(101) face of α-cristobalite (SiO2) bearing 4.9 single silanols (≡Si–OH) per square nanometre, reaction O-SiH3* + MeNH2 → O-SiH2(NHMe)* + H2 (co-reactant's ligand exchange; following O-H* + SiH3(NiPr2) → O-SiH3* + HNiPr2; the grafted Si is bonded to one O of the surface), in-plane supercell area of 1.63 nm² by transition-state theory on rev-vdW-DF2//r²SCAN+rVV10 (remark: r2SCAN+rVV10 missed its lab check on barriers; a higher saddle may lie on the way) => log10 surface reaction rate constant (s⁻¹, from the adsorbed state, 300 °C) -0.1, log10 surface reaction rate constant (s⁻¹, from the adsorbed state, 400 °C) 1.4